Calculated properties

- Zr4HfSiN2 (space group P-6m2): r²SCAN bulk modulus 154 GPa
- Ba2TlNbO6 (space group R-3): revTPSS (remark: doubtful: it includes the strain energy of another functional's geometry) energy relative to the I4/m structure 0.25 meV/atom